rhombohedral LaAlO3 (space group R-3c), Ca on La's site next to Ca on La's site, in its lowest form at each charge by DFT (r2SCAN) (remark: rough, as the host's stress is far from linear; not checked against measurements) => relaxation volume (charge 0) -1.0 Å³, slope of the formation energy with tensile biaxial strain in the (001) plane (charge 0) 76 meV/%, slope of the formation energy with tensile strain under uniaxial stress along [100] (charge 0, minimum over orientations) -38 meV/%, slope of the formation energy with tensile strain under uniaxial stress along [100] (charge 0, maximum over orientations) 90 meV/%
zinc-blende GaP (space group F-43m), Re on Ga's site, in its lowest form at each charge by DD-r2SCAN (remark: not checked against measurements) => relaxation volume (charge -1, Fermi level at the valence band top) -1.7 Å³, relaxation volume (charge -1, Fermi level at the conduction band bottom) 1.2 Å³, slope of the formation energy with tensile biaxial strain in the (001) plane (charge -1, Fermi level at the valence band top) 11 meV/%, slope of the formation energy with tensile strain under uniaxial stress along [110] (charge -1, Fermi level at the valence band top, minimum over orientations) -8 meV/%, slope of the formation energy with tensile strain under uniaxial stress along [110] (charge -1, Fermi level at the valence band top, maximum over orientations) 18 meV/%
zinc-blende AlAs, interstitial Mg (Mg(i)), at the global minimum of its migration energy profile by DFT (PBEsol) (remark: not checked against measurements) => relaxation volume (charge +2, Fermi level at the valence band top) 16.7 Å³, relaxation volume (charge +2, Fermi level at the conduction band bottom) 9.2 Å³
zinc-blende GaSb, vanadium at the Ga position, most stable geometry for each charge state by DD-r2SCAN (remark: not checked against measurements) => relaxation volume (charge 0) 3.3 Å³, slope of the formation energy with tensile biaxial strain in the (001) plane (charge 0) -13 meV/%, slope of the formation energy with tensile strain under uniaxial stress along [110] (charge 0) -6 meV/%
bixbyite In2O3 (space group Ia-3, #206), Ga at the In position complexed with C at the O position (Ga(In)–C(O)), most stable geometry for each charge state by DFT (r2SCAN) (remark: not checked against measurements) => relaxation volume (charge +2, Fermi level at the valence band top) 15.4 Å³, relaxation volume (charge +2, Fermi level at the conduction band bottom) 26.2 Å³, slope of the formation energy with tensile biaxial strain in the (001) plane (charge +2, Fermi level at the valence band top, minimum over orientations) -245 meV/%, slope of the formation energy with tensile biaxial strain in the (001) plane (charge +2, Fermi level at the valence band top, maximum over orientations) -7 meV/%, slope of the formation energy with tensile strain under uniaxial stress along [110] (charge +2, Fermi level at the valence band top, minimum over orientations) -116 meV/%, slope of the formation energy with tensile strain under uniaxial stress along [110] (charge +2, Fermi level at the valence band top, maximum over orientations) 31 meV/%
diamond (C), substitutional Mo (Mo(C)), most stable geometry for each charge state by hybrid DFT (HSE06) => relaxation volume (charge +1, Fermi level at the valence band top) 13.9 Å³, relaxation volume (charge +1, Fermi level at the conduction band bottom) 14.8 Å³, slope of the formation energy with tensile biaxial strain in the (001) plane (charge +1, Fermi level at the valence band top, minimum over orientations) -777 meV/%, slope of the formation energy with tensile biaxial strain in the (001) plane (charge +1, Fermi level at the valence band top, maximum over orientations) -600 meV/%, slope of the formation energy with tensile strain under uniaxial stress along [110] (charge +1, Fermi level at the valence band top, minimum over orientations) -385 meV/%, slope of the formation energy with tensile strain under uniaxial stress along [110] (charge +1, Fermi level at the valence band top, maximum over orientations) -297 meV/%
β-Ga2O3 (space group C2/m, #12), Zn at the Ga position complexed with F at the O position (Zn(Ga)–F(O)), most stable geometry for each charge state by HSEsol (remark: not checked against measurements) => relaxation volume (charge +1, Fermi level at the valence band top) 4.6 Å³, relaxation volume (charge +1, Fermi level at the conduction band bottom) 11.8 Å³
sphalerite ZnTe, Te vacancy complexed with P at the Te position (V(Te)–P(Te)), most stable geometry for each charge state by hybrid DFT (HSE06) (remark: not checked against measurements) => relaxation volume (charge +1, Fermi level at the valence band top) 6.4 Å³, relaxation volume (charge +1, Fermi level at the conduction band bottom) 23.9 Å³, slope of the formation energy with tensile biaxial strain in the (001) plane (charge +1, Fermi level at the valence band top, minimum over orientations) -26 meV/%, slope of the formation energy with tensile biaxial strain in the (001) plane (charge +1, Fermi level at the valence band top, maximum over orientations) -13 meV/%, slope of the formation energy with tensile strain under uniaxial stress along [110] (charge +1, Fermi level at the valence band top, minimum over orientations) -19 meV/%, slope of the formation energy with tensile strain under uniaxial stress along [110] (charge +1, Fermi level at the valence band top, maximum over orientations) -7 meV/%
Al5W (space group P6_322, #182), W vacancy complexed with interstitial O (V(W)–O(i)) by DFT (r2SCAN) => relaxation volume (216-site supercell) 9.0 Å³, distance from the defect atom to the nearest Al atom 1.81 Å, distance from the O defect atom to the center of the vacant site 2.44 Å
Pt2Si (space group I4/mmm, #139), Si vacancy complexed with interstitial O (V(Si)–O(i)), in a hole beside the vacant site by DFT (r2SCAN) => relaxation volume (216-site supercell) 2.9 Å³, distance from the defect atom to the nearest Si atom 1.67 Å, distance from the O defect atom to the center of the vacant site 2.30 Å, Bader charge of the O defect atom -1.28 e
Ti (space group P6_3/mmc, #194), Ar(i) diffusion, highest TS for 3D diffusion, Ar coordination: 6 Ti, off-lattice host Ti by DFT (r2SCAN) (remark: rough, from a coarse k-mesh) => relaxation volume 23.5 Å³
alpha-Co, Co vacancy complexed with substitutional In (V(Co)–In(Co)), at the global minimum of its migration energy profile by RPBE (remark: a rival form or path lies close; this method missed its lab check) => relaxation volume 6.0 Å³
wurtzite AlN (space group P6_3mc, #186), S at the N position complexed with S at the N position (S(N)–S(N)), most stable geometry for each charge state by hybrid DFT (HSE06) (remark: not checked against measurements) => relaxation volume (charge 0) 28.2 Å³, slope of the formation energy with tensile biaxial strain in the (001) plane (charge 0) -458 meV/%, slope of the formation energy with tensile strain under uniaxial stress along [100] (charge 0, minimum over orientations) -200 meV/%, slope of the formation energy with tensile strain under uniaxial stress along [100] (charge 0, maximum over orientations) -131 meV/%
diamond cubic Si (space group Fd-3m), Sb on Si's site next to Zn on Si's site, in its lowest form at each charge by DFT (r2SCAN) => relaxation volume (charge 0) 12.9 Å³, slope of the formation energy with tensile biaxial strain in the (001) plane (charge 0, minimum over orientations) -125 meV/%, slope of the formation energy with tensile biaxial strain in the (001) plane (charge 0, maximum over orientations) -86 meV/%, slope of the formation energy with tensile strain under uniaxial stress along [110] (charge 0, minimum over orientations) -79 meV/%, slope of the formation energy with tensile strain under uniaxial stress along [110] (charge 0, maximum over orientations) -17 meV/%
4H-SiC, interstitial H complexed with Ga at the Si position (H(i)–Ga(Si)), most stable geometry for each charge state by hybrid DFT (HSE06) (remark: not checked against measurements) => relaxation volume (charge 0) 7.4 Å³, slope of the formation energy with tensile biaxial strain in the (001) plane (charge 0) -182 meV/%, slope of the formation energy with tensile strain under uniaxial stress along [100] (charge 0, minimum over orientations) -108 meV/%, slope of the formation energy with tensile strain under uniaxial stress along [100] (charge 0, maximum over orientations) -44 meV/%
Zr3Al (space group Pm-3m), added Zr atom, having taken the site of one Al, which it pushed off by DFT (r2SCAN) (remark: a host atom left its site as it relaxed) => relaxation volume (216-site supercell) 36.3 Å³, distance from the defect atom to the nearest Al atom 3.04 Å